{"formula": "free-standing HfO2 slab (parent phase: polar orthorhombic Pca21, orientation: (001), cation layers: 6)", "case": "polar axis: c, substitution: O → NH, number per face per cell: 1, cell area: 26 Å², face labels: by as-cut polarization", "xc": "r2SCAN+rVV10", "remark": "not checked against measurements; the film left that phase as it relaxed, and what it became depends on the search", "mean bond length of NH bound to 2 cations (at the polarization's positive face) [Å]": 2.11, "mean Bader charge of NH bound to 2 cations (at the polarization's positive face) [e]": -1.17, "mean bond length of O bound to 2 cations (at the polarization's positive face) [Å]": 2.01, "mean Bader charge of O bound to 2 cations (at the polarization's positive face) [e]": -1.28, "mean bond length of O bound to 3 cations (at the polarization's positive face) [Å]": 2.05, "mean Bader charge of O bound to 3 cations (at the polarization's positive face) [e]": -1.28}
{"formula": "free-standing ZrO2 slab (parent phase: polar orthorhombic Pca21, orientation: (001), cation layers: 6)", "case": "polar axis: c, substitution: O → NH, number per face per cell: 1, cell area: 27 Å², face labels: by as-cut polarization", "xc": "r2SCAN+rVV10", "remark": "not checked against measurements; the film left that phase as it relaxed, and what it became depends on the search", "mean bond length of NH bound to 2 cations (at the polarization's positive face) [Å]": 2.13, "mean Bader charge of NH bound to 2 cations (at the polarization's positive face) [e]": -1.17, "mean bond length of O bound to 2 cations (at the polarization's positive face) [Å]": 2.03, "mean Bader charge of O bound to 2 cations (at the polarization's positive face) [e]": -1.29, "mean bond length of O bound to 3 cations (at the polarization's positive face) [Å]": 2.06, "mean Bader charge of O bound to 3 cations (at the polarization's positive face) [e]": -1.29}